Relaxed structures from a DFT study of interstitial Ga at the Frank partial of interstitial type in Si (Fd-3m)

They can include metastable forms and reference structures, such as a clean host or a free molecule. Learned potentials proposed many of the starting structures, and made any amorphous part.

The defect in the dipole's cell (GaSi624, charge -1), relaxed in r2SCAN:
625
Lattice="20.0514 -20.3168 -0.0005 20.2121 20.3168 -0.0013 0 0 15.3992" pbc="T T T"
Si 25.354 -12.414 0.019
Si 18.645 -9.764 0.021
Si 14.149 -9.114 0.008
Si 20.891 -9.029 0.038
Si 14.152 -6.735 0.045
Si 28.119 3.3 0.049
Si 25.582 6.81 0.034
Si 18.805 9.021 0.035
Si 25.589 9.202 -0.001
Si 21.052 9.775 0.015
Si 14.331 12.395 0.017
Si 25.367 -10.076 0.055
Si 27.654 -9.559 0.098
Si 27.645 -7.185 0.109
Si 20.913 -6.682 0.076
Si 29.922 -6.646 0.102
Si 23.188 -6.018 0.094
Si 16.386 -5.88 0.067
Si 29.929 -4.282 0.122
Si 23.229 -3.651 0.125
Si 16.397 -3.506 0.116
Si 25.508 -2.98 0.146
Si 11.803 -2.803 0.122
Si 18.676 -2.733 0.123
Si 21.066 2.75 0.118
Si 23.348 3.535 0.104
Si 16.467 3.6 0.134
Si 23.352 5.918 0.058
Si 16.508 5.976 0.095
Si 9.783 6.546 0.129
Si 18.787 6.669 0.073
Si 12.051 7.12 0.114
Si 12.047 9.496 0.094
Si 14.326 10.05 0.054
Si 18.728 -0.362 0.185
Si 21.005 0.377 0.18
Si 14.178 2.888 0.164
Si 9.761 4.153 0.175
Si 25.492 -0.573 0.258
Si 14.182 0.47 0.277
Si 27.811 -0.492 0.444
Si 11.918 -0.293 0.427
Si 29.282 1.308 0.474
Si 8.286 -1.331 1.473
Si 5.998 -1.13 1.598
Si 33.438 1.185 1.575
Si 35.735 -1.907 1.73
Si 33.602 -1.075 1.672
Si 5.939 1.129 1.655
Si 3.826 1.953 1.742
Si 37.77 1.98 1.739
Si 22.06 18.355 1.735
Si 19.709 -19.145 1.755
Si 17.551 -15.995 1.845
Si 6.378 -4.75 1.843
Si 8.499 -3.622 1.843
Si 22.116 16.014 1.836
Si 19.91 19.162 1.754
Si 24.114 -16.067 1.872
Si 19.747 -15.208 1.86
Si 26.443 -13.265 1.944
Si 13.116 -13.118 1.891
Si 19.749 -12.878 1.902
Si 15.294 -12.185 1.904
Si 21.984 -12.158 1.921
Si 15.292 -9.835 1.935
Si 10.82 -9.536 1.9
Si 10.859 -7.164 1.895
Si 33.304 -4.728 1.891
Si 35.59 -4.221 1.863
Si 31.161 1.596 1.877
Si 6.36 4.729 1.9
Si 33.373 4.889 1.885
Si 28.863 7.276 1.902
Si 22.204 9.036 1.942
Si 28.891 9.644 1.903
Si 24.429 9.904 1.922
Si 17.701 12.157 1.916
Si 24.43 12.261 1.886
Si 19.933 12.889 1.895
Si 26.611 13.244 1.869
Si 13.244 13.256 1.939
Si 19.921 15.222 1.853
Si 28.744 -10.467 2.027
Si 22.006 -9.825 1.961
Si 24.281 -9.212 1.984
Si 17.518 -9 1.952
Si 31.006 -7.545 2.03
Si 24.303 -6.855 2.018
Si 17.532 -6.641 1.99
Si 26.581 -6.248 2.04
Si 12.986 -6.012 1.975
Si 19.793 -5.878 2.005
Si 12.973 -3.581 2.037
Si 19.829 -3.514 2.044
Si 15.238 -2.73 2.048
Si 24.534 2.748 2.01
Si 19.908 3.528 2.039
Si 26.798 3.661 2.008
Si 31.239 3.892 1.984
Si 19.934 5.893 2
Si 26.743 6.091 1.969
Si 13.119 6.191 2.043
Si 22.197 6.673 1.98
Si 15.398 6.82 2.016
Si 8.697 7.475 2.04
Si 15.416 9.184 1.98
Si 17.689 9.819 1.956
Si 10.964 10.404 2.024
Si 26.636 -3.853 2.064
Si 28.96 -3.414 2.146
Si 22.119 -2.794 2.054
Si 22.156 -0.411 2.106
Si 17.584 0.422 2.117
Si 17.616 2.798 2.061
Si 10.798 3.148 2.134
Si 13.08 3.788 2.079
Si 15.315 -0.338 2.174
Si 24.431 0.344 2.153
Si 10.875 0.715 2.427
Ga 28.857 -1.069 2.585
Si 8.817 -0.064 3.335
Si 5.015 -1.917 3.545
Si 34.55 1.946 3.504
Si 2.857 -1.155 3.648
Si 30.841 0.052 3.57
Si 36.721 1.183 3.635
Si 7.141 1.596 3.574
Si 20.732 -18.345 3.681
Si 32.537 -1.571 3.66
Si 36.78 -1.134 3.654
Si 2.821 1.156 3.664
Si 18.875 18.365 3.673
Si 20.824 -16.004 3.779
Si 23.042 -15.271 3.8
Si 16.48 -15.222 3.786
Si 23.077 -12.959 3.843
Si 16.44 -12.897 3.821
Si 18.651 -12.095 3.834
Si 11.963 -10.19 3.832
Si 7.57 -7.669 3.804
Si 9.708 -6.515 3.809
Si 5.171 -4.204 3.759
Si 9.725 -4.13 3.793
Si 32.242 -3.873 3.827
Si 7.447 3.876 3.821
Si 34.529 4.24 3.787
Si 32.134 7.771 3.818
Si 27.742 10.29 3.829
Si 21.048 12.117 3.823
Si 23.259 12.931 3.807
Si 16.607 12.966 3.834
Si 16.622 15.284 3.787
Si 23.215 15.252 3.766
Si 18.838 16.02 3.771
Si 25.357 -12.41 3.87
Si 25.375 -10.07 3.906
Si 18.658 -9.754 3.873
Si 27.66 -9.548 3.949
Si 14.127 -9.139 3.863
Si 20.906 -9.01 3.889
Si 14.141 -6.751 3.898
Si 20.933 -6.658 3.926
Si 23.213 -5.975 3.942
Si 16.378 -5.889 3.919
Si 27.936 2.837 3.944
Si 23.363 3.527 3.938
Si 29.943 4.297 3.869
Si 23.354 5.914 3.905
Si 16.509 5.976 3.944
Si 18.788 6.668 3.921
Si 29.979 6.66 3.852
Si 25.58 6.818 3.889
Si 18.805 9.021 3.883
Si 25.587 9.208 3.854
Si 12.049 9.496 3.948
Si 21.052 9.775 3.863
Si 14.327 10.048 3.903
Si 14.333 12.394 3.864
Si 27.665 -7.172 3.962
Si 29.951 -6.668 4.005
Si 29.962 -4.309 4.049
Si 23.269 -3.595 3.975
Si 16.393 -3.511 3.966
Si 25.561 -2.885 3.988
Si 11.802 -2.802 3.972
Si 18.673 -2.736 3.971
Si 18.729 -0.364 4.032
Si 21.009 0.374 4.025
Si 21.073 2.749 3.961
Si 14.179 2.887 4.012
Si 16.467 3.6 3.983
Si 9.762 4.152 4.025
Si 9.784 6.545 3.979
Si 12.052 7.12 3.965
Si 25.556 -0.451 4.111
Si 14.18 0.47 4.125
Si 11.916 -0.293 4.276
Si 27.824 0.297 4.26
Si 8.282 -1.329 5.324
Si 5.993 -1.13 5.448
Si 31.404 1.373 5.432
Si 5.936 1.13 5.503
Si 33.687 1.169 5.477
Si 19.703 -19.144 5.594
Si 35.848 -1.944 5.614
Si 33.753 -1.097 5.564
Si 3.824 1.953 5.59
Si 37.763 1.982 5.571
Si 22.053 18.357 5.579
Si 19.9 19.161 5.597
Si 24.115 -16.067 5.721
Si 17.566 -15.993 5.701
Si 19.759 -15.205 5.713
Si 13.091 -13.185 5.731
Si 15.273 -12.216 5.748
Si 10.857 -7.166 5.746
Si 6.375 -4.746 5.695
Si 33.329 -4.74 5.742
Si 35.62 -4.246 5.722
Si 8.497 -3.62 5.694
Si 31.195 3.683 5.719
Si 6.361 4.729 5.749
Si 33.314 4.805 5.709
Si 24.427 12.263 5.738
Si 19.934 12.889 5.743
Si 26.607 13.248 5.722
Si 19.921 15.221 5.699
Si 22.114 16.017 5.683
Si 26.444 -13.266 5.793
Si 19.759 -12.873 5.753
Si 21.993 -12.148 5.771
Si 15.281 -9.86 5.782
Si 22.017 -9.813 5.81
Si 10.811 -9.539 5.754
Si 24.293 -9.191 5.831
Si 17.51 -9.011 5.799
Si 17.527 -6.65 5.838
Si 12.982 -6.014 5.826
Si 19.933 5.892 5.848
Si 26.731 6.064 5.816
Si 22.196 6.669 5.827
Si 28.827 7.282 5.773
Si 22.202 9.034 5.791
Si 15.417 9.183 5.83
Si 28.881 9.649 5.763
Si 17.69 9.819 5.804
Si 24.425 9.906 5.775
Si 17.701 12.157 5.762
Si 13.257 13.247 5.795
Si 28.748 -10.465 5.876
Si 31.021 -7.567 5.906
Si 24.319 -6.827 5.862
Si 26.6 -6.213 5.882
Si 19.79 -5.881 5.853
Si 26.637 -3.801 5.909
Si 12.971 -3.582 5.887
Si 19.826 -3.517 5.891
Si 28.916 -3.173 5.946
Si 22.115 -2.791 5.901
Si 15.235 -2.732 5.897
Si 24.494 2.746 5.884
Si 17.617 2.797 5.908
Si 19.909 3.527 5.884
Si 26.753 3.614 5.858
Si 13.082 3.785 5.928
Si 13.121 6.186 5.891
Si 15.4 6.819 5.866
Si 8.698 7.476 5.889
Si 10.973 10.388 5.89
Si 22.136 -0.413 5.964
Si 15.313 -0.339 6.021
Si 24.401 0.346 6.001
Si 17.581 0.421 5.963
Si 10.799 3.147 5.984
Si 28.826 -0.716 6.241
Si 10.874 0.714 6.278
Si 8.814 -0.062 7.185
Si 30.841 0.083 7.242
Si 5.006 -1.912 7.394
Si 7.135 1.595 7.425
Si 34.663 1.954 7.419
Si 20.726 -18.344 7.527
Si 32.522 -1.577 7.463
Si 2.846 -1.155 7.499
Si 36.838 -1.138 7.536
Si 2.814 1.156 7.511
Si 36.808 1.176 7.514
Si 18.919 18.357 7.545
Si 20.832 -16.004 7.631
Si 16.471 -15.218 7.627
Si 5.167 -4.198 7.608
Si 9.723 -4.13 7.643
Si 34.517 4.245 7.621
Si 16.639 15.27 7.647
Si 23.212 15.257 7.614
Si 18.852 16.014 7.626
Si 23.049 -15.269 7.65
Si 23.081 -12.956 7.691
Si 16.439 -12.897 7.666
Si 25.361 -12.404 7.718
Si 18.65 -12.095 7.68
Si 11.96 -10.21 7.674
Si 18.656 -9.755 7.719
Si 14.122 -9.151 7.708
Si 20.904 -9.011 7.737
Si 7.565 -7.667 7.657
Si 14.139 -6.76 7.745
Si 9.705 -6.516 7.659
Si 32.249 -3.873 7.661
Si 7.445 3.874 7.671
Si 29.97 4.194 7.658
Si 29.991 6.587 7.663
Si 25.573 6.799 7.738
Si 32.127 7.743 7.654
Si 18.805 9.02 7.733
Si 25.583 9.196 7.703
Si 21.051 9.774 7.712
Si 27.732 10.291 7.683
Si 21.047 12.117 7.672
Si 14.342 12.389 7.718
Si 23.254 12.937 7.655
Si 16.617 12.955 7.69
Si 25.379 -10.061 7.753
Si 27.665 -9.539 7.794
Si 27.661 -7.157 7.803
Si 20.93 -6.661 7.773
Si 29.928 -6.586 7.814
Si 23.21 -5.978 7.789
Si 16.374 -5.894 7.766
Si 29.939 -4.183 7.84
Si 23.252 -3.601 7.824
Si 16.389 -3.515 7.814
Si 25.538 -2.895 7.843
Si 11.801 -2.803 7.822
Si 18.668 -2.738 7.819
Si 21.054 2.748 7.818
Si 27.909 2.824 7.801
Si 23.334 3.53 7.804
Si 16.471 3.599 7.833
Si 23.342 5.914 7.761
Si 16.509 5.975 7.794
Si 9.784 6.541 7.828
Si 18.788 6.667 7.772
Si 12.055 7.104 7.817
Si 12.056 9.474 7.799
Si 14.331 10.043 7.755
Si 18.713 -0.366 7.883
Si 20.985 0.374 7.875
Si 14.181 2.886 7.863
Si 9.76 4.149 7.874
Si 25.523 -0.469 7.954
Si 14.181 0.469 7.976
Si 11.916 -0.294 8.126
Si 27.788 0.284 8.094
Si 8.279 -1.327 9.171
Si 31.377 1.377 9.175
Si 5.99 -1.129 9.297
Si 33.663 1.16 9.31
Si 33.707 -1.105 9.398
Si 5.929 1.13 9.355
Si 3.814 1.952 9.441
Si 22.065 18.355 9.444
Si 19.735 -19.146 9.462
Si 17.566 -15.99 9.543
Si 6.372 -4.74 9.544
Si 8.495 -3.617 9.543
Si 35.817 -1.942 9.452
Si 37.806 1.984 9.45
Si 22.119 16.015 9.538
Si 19.917 19.16 9.47
Si 24.114 -16.069 9.573
Si 19.758 -15.203 9.558
Si 26.443 -13.266 9.641
Si 13.088 -13.188 9.573
Si 19.759 -12.873 9.599
Si 15.271 -12.219 9.592
Si 21.993 -12.15 9.618
Si 15.279 -9.863 9.628
Si 10.812 -9.55 9.596
Si 17.507 -9.014 9.647
Si 10.857 -7.173 9.59
Si 33.325 -4.737 9.59
Si 35.617 -4.247 9.566
Si 31.196 3.674 9.555
Si 6.36 4.728 9.599
Si 33.313 4.803 9.551
Si 28.845 7.24 9.595
Si 22.199 9.037 9.643
Si 28.889 9.62 9.595
Si 24.42 9.913 9.617
Si 17.706 12.152 9.619
Si 24.424 12.268 9.583
Si 19.937 12.886 9.597
Si 13.253 13.249 9.638
Si 26.602 13.256 9.57
Si 19.928 15.218 9.556
Si 28.745 -10.467 9.72
Si 22.014 -9.816 9.658
Si 24.29 -9.196 9.679
Si 31.012 -7.552 9.705
Si 24.311 -6.833 9.71
Si 17.524 -6.654 9.686
Si 26.592 -6.225 9.731
Si 12.982 -6.019 9.672
Si 19.785 -5.885 9.701
Si 12.971 -3.585 9.735
Si 19.817 -3.521 9.74
Si 15.234 -2.733 9.747
Si 24.485 2.741 9.738
Si 19.908 3.528 9.745
Si 26.747 3.605 9.722
Si 19.931 5.893 9.702
Si 26.732 6.056 9.665
Si 13.122 6.183 9.745
Si 22.192 6.672 9.683
Si 15.4 6.817 9.717
Si 8.697 7.474 9.736
Si 15.419 9.181 9.681
Si 17.692 9.816 9.658
Si 10.967 10.396 9.711
Si 26.624 -3.816 9.756
Si 28.905 -3.183 9.798
Si 22.103 -2.797 9.751
Si 22.118 -0.418 9.803
Si 24.376 0.339 9.844
Si 17.578 0.421 9.818
Si 17.615 2.797 9.764
Si 10.798 3.147 9.834
Si 13.082 3.783 9.78
Si 15.311 -0.34 9.874
Si 28.802 -0.729 10.088
Si 10.874 0.714 10.127
Si 8.815 -0.062 11.033
Si 30.831 0.111 11.008
Si 5.016 -1.913 11.25
Si 32.483 -1.574 11.307
Si 7.137 1.597 11.272
Si 34.634 1.952 11.259
Si 20.732 -18.345 11.398
Si 2.86 -1.153 11.358
Si 36.794 -1.14 11.387
Si 2.82 1.157 11.374
Si 36.783 1.175 11.357
Si 18.887 18.359 11.397
Si 20.823 -16.004 11.482
Si 23.042 -15.273 11.5
Si 16.475 -15.219 11.471
Si 23.074 -12.962 11.541
Si 16.439 -12.897 11.51
Si 18.649 -12.098 11.527
Si 11.961 -10.206 11.52
Si 7.57 -7.668 11.495
Si 9.707 -6.513 11.502
Si 5.17 -4.2 11.462
Si 9.724 -4.128 11.489
Si 32.234 -3.88 11.506
Si 7.445 3.876 11.521
Si 29.983 4.193 11.506
Si 34.522 4.246 11.461
Si 29.999 6.589 11.506
Si 32.133 7.748 11.498
Si 25.583 9.215 11.54
Si 27.741 10.289 11.513
Si 21.049 12.117 11.527
Si 23.258 12.932 11.509
Si 16.611 12.958 11.54
Si 16.634 15.274 11.496
Si 23.215 15.253 11.47
Si 18.847 16.014 11.475
Si 25.355 -12.414 11.566
Si 25.369 -10.075 11.601
Si 18.653 -9.758 11.567
Si 27.655 -9.558 11.641
Si 14.124 -9.149 11.555
Si 20.9 -9.019 11.585
Si 27.648 -7.184 11.649
Si 14.14 -6.758 11.593
Si 20.921 -6.669 11.621
Si 29.927 -6.654 11.631
Si 23.198 -5.993 11.639
Si 16.376 -5.893 11.615
Si 29.939 -4.288 11.637
Si 23.349 5.917 11.611
Si 16.508 5.975 11.646
Si 18.787 6.668 11.625
Si 25.572 6.828 11.573
Si 18.805 9.021 11.587
Si 12.049 9.493 11.639
Si 21.051 9.775 11.566
Si 14.328 10.046 11.603
Si 14.335 12.391 11.566
Si 23.236 -3.617 11.672
Si 16.39 -3.514 11.664
Si 25.52 -2.93 11.694
Si 11.802 -2.802 11.67
Si 18.669 -2.738 11.671
Si 18.721 -0.365 11.735
Si 20.999 0.373 11.732
Si 21.068 2.749 11.676
Si 27.919 2.811 11.653
Si 14.179 2.885 11.714
Si 23.357 3.531 11.669
Si 16.466 3.6 11.685
Si 9.761 4.151 11.724
Si 9.783 6.544 11.677
Si 12.051 7.117 11.661
Si 25.474 -0.5 11.787
Si 14.181 0.469 11.827
Si 27.712 0.234 11.916
Si 11.916 -0.293 11.976
Si 8.288 -1.329 13.022
Si 31.357 1.401 12.961
Si 6 -1.129 13.15
Si 5.941 1.13 13.207
Si 33.635 1.16 13.15
Si 19.701 -19.144 13.317
Si 35.767 -1.932 13.311
Si 33.643 -1.102 13.263
Si 3.829 1.953 13.295
Si 37.759 1.98 13.31
Si 22.058 18.356 13.289
Si 19.906 19.161 13.313
Si 24.113 -16.066 13.423
Si 17.549 -15.994 13.397
Si 19.745 -15.211 13.411
Si 13.102 -13.17 13.416
Si 15.281 -12.211 13.438
Si 10.817 -9.535 13.441
Si 10.858 -7.163 13.436
Si 6.379 -4.749 13.394
Si 33.318 -4.738 13.435
Si 35.608 -4.242 13.414
Si 8.5 -3.621 13.393
Si 31.22 3.706 13.411
Si 6.36 4.729 13.449
Si 33.332 4.819 13.389
Si 28.863 7.273 13.436
Si 28.89 9.641 13.435
Si 24.43 12.262 13.436
Si 19.934 12.889 13.447
Si 26.611 13.244 13.418
Si 19.922 15.221 13.407
Si 22.115 16.015 13.388
Si 26.442 -13.266 13.492
Si 19.746 -12.882 13.451
Si 21.979 -12.165 13.469
Si 15.284 -9.854 13.477
Si 21.997 -9.835 13.508
Si 24.27 -9.227 13.528
Si 17.511 -9.01 13.496
Si 17.527 -6.649 13.536
Si 12.985 -6.012 13.521
Si 26.783 3.689 13.531
Si 26.735 6.108 13.493
Si 22.195 6.674 13.532
Si 22.203 9.037 13.492
Si 15.415 9.184 13.531
Si 17.689 9.82 13.509
Si 24.428 9.905 13.471
Si 17.701 12.158 13.47
Si 13.247 13.249 13.487
Si 28.743 -10.467 13.573
Si 31.006 -7.551 13.563
Si 24.279 -6.876 13.56
Si 26.553 -6.289 13.58
Si 19.788 -5.884 13.552
Si 26.575 -3.909 13.6
Si 12.972 -3.581 13.585
Si 19.823 -3.518 13.591
Si 28.868 -3.406 13.563
Si 22.111 -2.798 13.607
Si 15.237 -2.731 13.598
Si 17.614 2.797 13.611
Si 24.531 2.75 13.604
Si 19.905 3.528 13.592
Si 13.08 3.788 13.629
Si 19.933 5.893 13.552
Si 13.119 6.191 13.592
Si 15.398 6.82 13.567
Si 8.697 7.475 13.587
Si 10.964 10.399 13.565
Si 28.681 -1.066 13.733
Si 22.143 -0.414 13.662
Si 15.314 -0.339 13.724
Si 24.414 0.338 13.715
Si 17.582 0.422 13.668
Si 10.798 3.149 13.684
Si 10.877 0.715 13.977
Si 30.604 -0.091 14.521
Si 8.82 -0.064 14.885
Si 5.016 -1.916 15.096
Si 7.144 1.597 15.125
Si 34.553 1.952 15.123
Si 20.732 -18.345 15.237
Si 32.376 -1.565 15.159
Si 2.858 -1.155 15.201
Si 36.79 -1.133 15.225
Si 2.82 1.156 15.217
Si 36.722 1.18 15.22
Si 18.882 18.363 15.239
Si 20.823 -16.005 15.331
Si 16.456 -15.223 15.328
Si 7.573 -7.675 15.348
Si 5.172 -4.203 15.309
Si 9.726 -4.132 15.341
Si 32.221 -3.884 15.348
Si 34.494 4.25 15.324
Si 16.621 15.284 15.349
Si 23.216 15.252 15.317
Si 18.838 16.019 15.325
Si 23.041 -15.273 15.35
Si 23.072 -12.962 15.392
Si 16.427 -12.899 15.367
Si 18.64 -12.103 15.38
Si 11.992 -10.139 15.37
Si 9.71 -6.518 15.355
Si 7.446 3.877 15.371
Si 30.153 4.463 15.385
Si 30.087 6.775 15.359
Si 32.205 7.844 15.35
Si 27.746 10.28 15.369
Si 21.049 12.117 15.375
Si 23.259 12.931 15.357
Si 16.607 12.966 15.39
